Computed values

Within PET-MAD-S 1.6 (machine-learned potential), Zr₂Mg₃ [R3̄m, #166] (+1% equibiaxial strain in (0001)) is found to have a strain energy per atom of 1.482 meV atom⁻¹ and an average of the two in-plane principal stresses (tension taken as positive) of 1.027 GPa.